DFT results

When an O vacancy adjacent to the Si(001)/SiO$_{2}$ interface in model 3 (5.7 Å into the amorphous SiO2 from interface 1, total charge 0, reaction: Si-Si + a free H atom → Si• + H-Si, or a bridge of H) is calculated with DFT-r2SCAN (remark: one path at one site in one model; the start is hardly a minimum; only H's modes are counted; not checked against measurements), the vibrational zero-point term in the forward activation barrier for ¹H is 0.001 eV, the ZPE correction to E$_{a}$,fwd with D in place of H is 0.000 eV, the zero-point shift of the backward barrier, protium is -0.203 eV, the ΔZPE of the reverse barrier with deuterium is -0.143 eV, the ΔZPE of reaction for H is 0.203 eV and the zero-point energy correction to the reaction energy, with deuterium is 0.144 eV. We ran DFT-r2SCAN on a Ge dangling bond with mixed back-bonding (two Si, one Ge) near SiO$_{2}$-covered relaxed Si$_{0.5}$Ge$_{0.5}$(001) (0.9 Å into the Si0.5Ge0.5 from interface 1, total charge 0, reaction: Ge-H + H2O → Ge-OH + H2) (remark: one path at one site in one model; only H's modes are counted; not checked against measurements) and found that its vibrational zero-point term in the forward activation barrier for ¹H is -0.182 eV, its ZPE correction to E$_{a}$,fwd with D in place of H is -0.129 eV, its zero-point shift of the backward barrier, protium is -0.097 eV, its ΔZPE of the reverse barrier with deuterium is -0.069 eV, its ΔZPE of reaction for H is -0.084 eV and its zero-point energy correction to the reaction energy, with deuterium is -0.060 eV. When a Si3≡C• dangling bond near the SiO$_{2}$/4H-SiC polar-face interfaces, model 3 (0.8 Å into the 4H-SiC from interface 2, the C face, (000-1), of 4H-SiC against SiO2, total charge 0, reaction: C• + H2 → C-H + H) is calculated with DFT-r2SCAN (remark: one path at one site in one model; only H's modes are counted; the same calculation in HSE06 missed its lab check), the vibrational zero-point term in the forward activation barrier for ¹H is -0.114 eV, the ZPE correction to E$_{a}$,fwd with D in place of H is -0.081 eV, the zero-point shift of the backward barrier, protium is -0.075 eV, the ΔZPE of the reverse barrier with deuterium is -0.053 eV, the ΔZPE of reaction for H is -0.039 eV and the zero-point energy correction to the reaction energy, with deuterium is -0.028 eV. We ran DFT-r2SCAN on V_O near the SiO$_{2}$/relaxed Si$_{0.25}$Ge$_{0.75}$(001) interface (5.4 Å into the amorphous SiO2 from interface 1, total charge 0, reaction: Si-Si + H2 → Si-H + H-Si) (remark: one path at one site in one model; may include a change elsewhere in the stack; only H's modes are counted; not checked against measurements) and found that its vibrational zero-point term in the forward activation barrier for ¹H is 0.016 eV, its ZPE correction to E$_{a}$,fwd with D in place of H is 0.012 eV, its zero-point shift of the backward barrier, protium is -0.105 eV, its ΔZPE of the reverse barrier with deuterium is -0.074 eV, its ΔZPE of reaction for H is 0.121 eV and its zero-point energy correction to the reaction energy, with deuterium is 0.086 eV. When V_O near the a-Al$_{2}$O$_{3}$/a-SiO$_{2}$ interface (6.1 Å into the amorphous SiO2 from interface 1, total charge 0, reaction: among the atoms of Si-Si + H2O, a step that breaks O-H and forms Si-H) is calculated with DFT-r2SCAN (remark: one path at one site in one model; a more direct path may be much lower; may include a change elsewhere in the stack; the start is hardly a minimum; the top is that of the reactants' approach, before the bond breaks; the bond breaks after this top; only H's modes are counted, with one too many at the saddle; not checked against measurements), the vibrational zero-point term in the forward activation barrier for ¹H is -0.016 eV, the ZPE correction to E$_{a}$,fwd with D in place of H is -0.011 eV, the zero-point shift of the backward barrier, protium is 0.056 eV, the ΔZPE of the reverse barrier with deuterium is 0.040 eV, the ΔZPE of reaction for H is -0.072 eV and the zero-point energy correction to the reaction energy, with deuterium is -0.051 eV. When an O dangling bond (one Al back-bond) near the a-Al$_{2}$O$_{3}$/1L-WSe$_{2}$ interface (1.1 Å into the amorphous Al2O3 from interface 2, total charge 0, reaction: O-H → bare O + H on a nearby anion) is calculated with r2SCAN+rVV10 (remark: one path at one site in one model; only H's modes are counted, with one too many at the saddle; not checked against measurements), the vibrational zero-point term in the forward activation barrier for ¹H is -0.106 eV, the ZPE correction to E$_{a}$,fwd with D in place of H is -0.075 eV, the zero-point shift of the backward barrier, protium is -0.086 eV, the ΔZPE of the reverse barrier with deuterium is -0.061 eV, the ΔZPE of reaction for H is -0.019 eV and the zero-point energy correction to the reaction energy, with deuterium is -0.014 eV. We ran DFT-r2SCAN on a Ga dangling bond (backed by three As) near the interface of Al2O3 on In0.5Ga0.5As(110) (0.8 Å into the In0.5Ga0.5As from interface 2, the lower (110) face of In0.5Ga0.5As against Al2O3, total charge 0, reaction: Ga-H → H in one of that atom's back bonds) (remark: one path at one site in one model; the bonds that change differ from those named; only H's modes are counted; not checked against measurements) and found that its vibrational zero-point term in the forward activation barrier for ¹H is -0.052 eV, its ZPE correction to E$_{a}$,fwd with D in place of H is -0.037 eV, its zero-point shift of the backward barrier, protium is -0.060 eV, its ΔZPE of the reverse barrier with deuterium is -0.043 eV, its ΔZPE of reaction for H is 0.008 eV and its zero-point energy correction to the reaction energy, with deuterium is 0.006 eV. When a missing oxygen atom near the interface of o-Hf$_{0.5}$Zr$_{0.5}$O$_{2}$(100) on a-Al$_{2}$O$_{3}$ (2.3 Å into the amorphous Al2O3 from interface 1, total charge +1, reaction: H in the O vacancy → the vacancy + H on a nearby anion) is calculated with DFT-r2SCAN (remark: one path at one site in one model; the products have a lower arrangement; only H's modes are counted; not checked against measurements), the vibrational zero-point term in the forward activation barrier for ¹H is -0.044 eV, the ZPE correction to E$_{a}$,fwd with D in place of H is -0.031 eV, the zero-point shift of the backward barrier, protium is -0.165 eV, the ΔZPE of the reverse barrier with deuterium is -0.117 eV, the ΔZPE of reaction for H is 0.120 eV and the zero-point energy correction to the reaction energy, with deuterium is 0.085 eV. We ran r2SCAN+rVV10 on an O vacancy near the a-Al$_{2}$O$_{3}$/SnO(001) interface (1.7 Å into the amorphous Al2O3 from interface 1, total charge 0, reaction: the O vacancy + H2 → 2 H on its cations) (remark: one path at one site in one model; only H's modes are counted; not checked against measurements) and found that its vibrational zero-point term in the forward activation barrier for ¹H is -0.049 eV, its ZPE correction to E$_{a}$,fwd with D in place of H is -0.035 eV, its zero-point shift of the backward barrier, protium is -0.107 eV, its ΔZPE of the reverse barrier with deuterium is -0.076 eV, its ΔZPE of reaction for H is 0.058 eV and its zero-point energy correction to the reaction energy, with deuterium is 0.041 eV. We ran DFT-r2SCAN on a regular O atom near the interface of Si4O5N2 on Si(001) (0.5 Å into the amorphous Si4O5N2 from interface 2, total charge +1, reaction: H in a bond of the channel → H on the interface's O) (remark: one path at one site in one model; only H's modes are counted; not checked against measurements) and found that its vibrational zero-point term in the forward activation barrier for ¹H is -0.084 eV, its ZPE correction to E$_{a}$,fwd with D in place of H is -0.059 eV, its zero-point shift of the backward barrier, protium is -0.177 eV, its ΔZPE of the reverse barrier with deuterium is -0.125 eV, its ΔZPE of reaction for H is 0.093 eV and its zero-point energy correction to the reaction energy, with deuterium is 0.066 eV. When V_O near the interfaces of SiO$_{2}$ on polar-terminated Al$_{0.25}$Ga$_{0.75}$N (1.1 Å into the amorphous SiO2 from interface 2, the N face, (000-1), of Al0.25Ga0.75N against SiO2, total charge 0, reaction: Si-Si + a free H atom → Si• + H-Si, or a bridge of H) is calculated with DFT-r2SCAN (remark: one path at one site in one model; only H's modes are counted, with one too many at the saddle; not checked against measurements), the vibrational zero-point term in the forward activation barrier for ¹H is 0.093 eV, the ZPE correction to E$_{a}$,fwd with D in place of H is 0.066 eV, the zero-point shift of the backward barrier, protium is -0.102 eV, the ΔZPE of the reverse barrier with deuterium is -0.072 eV, the ΔZPE of reaction for H is 0.195 eV and the zero-point energy correction to the reaction energy, with deuterium is 0.138 eV. We ran r2SCAN+rVV10 on a near-interface O dangling bond back-bonded to three Hf for amorphous HfO$_{2}$ on monolayer MoS$_{2}$ (1.8 Å into the amorphous HfO2 from interface 1, total charge 0, reaction: O-H → bare O + H on a nearby anion) (remark: one path at one site in one model; only H's modes are counted; not checked against measurements) and found that its vibrational zero-point term in the forward activation barrier for ¹H is -0.140 eV, its ZPE correction to E$_{a}$,fwd with D in place of H is -0.099 eV, its zero-point shift of the backward barrier, protium is -0.131 eV, its ΔZPE of the reverse barrier with deuterium is -0.092 eV, its ΔZPE of reaction for H is -0.009 eV and its zero-point energy correction to the reaction energy, with deuterium is -0.007 eV. We ran DFT-r2SCAN on a Si dangling bond with three Si back-bonds in the near-interface region of Si(001) covered by HfO$_{2}$ (0.7 Å into the Si from interface 2, the lower (001) face of Si against HfO2, total charge 0, reaction: Si-H → H in one of that atom's back bonds) (remark: one path at one site in one model; the end is hardly a minimum; the products have a lower arrangement; only H's modes are counted, with one too many at the saddle; the same calculation in HSE06 missed its lab check) and found that its vibrational zero-point term in the forward activation barrier for ¹H is -0.041 eV, its ZPE correction to E$_{a}$,fwd with D in place of H is -0.029 eV, its zero-point shift of the backward barrier, protium is -0.027 eV, its ΔZPE of the reverse barrier with deuterium is -0.019 eV, its ΔZPE of reaction for H is -0.014 eV and its zero-point energy correction to the reaction energy, with deuterium is -0.010 eV. When a vacant O site near the boundary between HfO$_{2}$/SiO$_{2}$ and a Si$_{0.5}$Ge$_{0.5}$(001) layer constrained to the in-plane Si lattice constant (1.1 Å into the amorphous SiO2 from interface 1, the upper (001) face of Si0.5Ge0.5 against SiO2, total charge 0, reaction: Si-Si + H2O → Si-OH + H-Si) is calculated with DFT-r2SCAN (remark: one path at one site in one model; may include a change elsewhere in the stack; only H's modes are counted, with one too many at the saddle; not checked against measurements), the vibrational zero-point term in the forward activation barrier for ¹H is -0.032 eV, the ZPE correction to E$_{a}$,fwd with D in place of H is -0.023 eV, the zero-point shift of the backward barrier, protium is 0.064 eV, the ΔZPE of the reverse barrier with deuterium is 0.045 eV, the ΔZPE of reaction for H is -0.096 eV and the zero-point energy correction to the reaction energy, with deuterium is -0.068 eV. We ran r2SCAN+rVV10 on an O vacancy near the interface of an amorphous Al$_{2}$O$_{3}$ layer on a MoS$_{2}$ monolayer (1.5 Å into the amorphous Al2O3 from interface 1, total charge +2, reaction: H in the O vacancy + H on a nearby anion → the vacancy + H2) (remark: one path at one site in one model; may include a change elsewhere in the stack; the products have a lower arrangement; only H's modes are counted; not checked against measurements) and found that its vibrational zero-point term in the forward activation barrier for ¹H is -0.111 eV, its ZPE correction to E$_{a}$,fwd with D in place of H is -0.078 eV, its zero-point shift of the backward barrier, protium is -0.001 eV, its ΔZPE of the reverse barrier with deuterium is -0.001 eV, its ΔZPE of reaction for H is -0.110 eV and its zero-point energy correction to the reaction energy, with deuterium is -0.078 eV.